DFT results

According to optB88-vdW+U, a neutral interstitial oxygen atom in monoclinic NiCu₃ [C2/m] (32 atoms/cell) has a density of states within about 0.4 eV of the Fermi level of 0.306 states/eV per atom.

According to r2SCAN, ZrVAg [P4/nmm] has a density of states within about 0.4 eV of the Fermi level of 0.865 states/eV per atom.

According to LDA, In substituting for Si in Y4SiAsS2 [P2/m] (1 in 4) has a density of states within about 0.4 eV of the Fermi level of 0.282 states/eV per atom.

According to BEEF-vdW, substitutional tin on the gallium site (4-fold site) in orthorhombic Sr₂Rh₄ZnGa₃ [C222] (substitution level 1/9) has a density of states within about 0.4 eV of the Fermi level of 0.397 states/eV per atom.

According to BEEF-vdW, fluorite-type nickel disilicide has a density of states within about 0.4 eV of the Fermi level of 0.343 states/eV per atom.

At the r2SCAN+D3(BJ) level, Ag substituting for Mg in hcp Mg [P63/mmc] (1 in 36) shows a density of states within about 0.4 eV of the Fermi level of 0.350 states/eV per atom.

According to PBEsol, substitutional silicon on the aluminum site in tetragonal FeCu₂Al₄ [I4/mmm] (substitution level 1/20) has a density of states within about 0.4 eV of the Fermi level of 0.449 states/eV per atom.

According to r2SCAN, Heusler LiNi₂Ge [Fm3̄m] has a density of states within about 0.4 eV of the Fermi level of 0.578 states/eV per atom.

At the MS1 level, substitutional arsenic on the germanium site in orthorhombic IrRhGe₄ [Fddd] (substitution level 1/16) shows a density of states within about 0.4 eV of the Fermi level of 0.357 states/eV per atom.

At the SG4 level, substitutional silicon on the gallium site in rhombohedral Sc₂Cu₃Ga [R3̄m] (substitution level 1/4) shows a density of states within about 0.4 eV of the Fermi level of 0.813 states/eV per atom.

At the PBEsol level, monoclinic Sc₃Au₂Al₂Zn₂ [Cm] shows a density of states within about 0.4 eV of the Fermi level of 0.618 states/eV per atom.

According to GFN1-xTB (tight binding), substitutional phosphorus on the sulfur site in tetragonal Zr₄CuSe₄S₄ [I4̄m2] (substitution level 1/8) has a density of states within about 0.4 eV of the Fermi level of 1.518 states/eV per atom.

According to PBEsol, neutral yttrium on the indium site in cubic YNi₄In [F4̄3m] (24 atoms/cell) has a density of states within about 0.4 eV of the Fermi level of 0.764 states/eV per atom.

At the HISS level, a neutral copper vacancy (8-fold site) in tetragonal AgCu₂Al [P4mm] (32 atoms/cell) shows a density of states within about 0.4 eV of the Fermi level of 0.219 states/eV per atom.

According to GAM, orthorhombic Ba₄AsSe₂ [Cmcm] has a density of states within about 0.4 eV of the Fermi level of 0.550 states/eV per atom.

At the HSE06 level, monoclinic Y₆C₂NTe₃ [C2/m] shows a density of states within about 0.4 eV of the Fermi level of 0.213 states/eV per atom.

At the LDA (VWN) level, neutral rhodium on the palladium site in tetragonal RuRh₆Pd [P4/mmm] (32 atoms/cell) shows a density of states within about 0.4 eV of the Fermi level of 1.258 states/eV per atom.

According to AM05, a neutral Sn interstitial in AuCu6Sn5 [P-6m2] (36-atom cell) has a density of states within about 0.4 eV of the Fermi level of 0.333 states/eV per atom.

At the HSE06 level, Zr4PtSi [P4/mcc] shows a density of states within about 0.4 eV of the Fermi level of 0.760 states/eV per atom.

At the r2SCAN+SOC level, hexagonal molybdenum mononitride (MoN) [P6₃/mmc] shows a density of states within about 0.4 eV of the Fermi level of 0.385 states/eV per atom.

According to mBEEF, Pb substituting for Al in B2 PdAl [Pm-3m] (1 in 16) has a density of states within about 0.4 eV of the Fermi level of 0.322 states/eV per atom.

At the r2SCAN level, substitutional lithium on the germanium site in A15 triniobium germanide (12.5% Li-doped) (remark: doubtful: the average over energy may be far from the value at the Fermi level itself, and can even change the other way) shows a density of states within about 0.4 eV of the Fermi level of 1.054 states/eV per atom.

At the PBEsol level, Co substituting for Fe (8-fold site) in Fe3Ni [P2/m] (16.7% Co) shows a density of states within about 0.4 eV of the Fermi level of 0.986 states/eV per atom, a spin polarisation near the Fermi level of -39.74 %, a net spin moment of the cell of 15.79 μB and a largest spin moment on one atom of 2.585 μB.

According to PBEsol, Cr4Co3IrC2 [Cm] has a density of states within about 0.4 eV of the Fermi level of 1.118 states/eV per atom and a spin polarisation near the Fermi level of -5.97 %.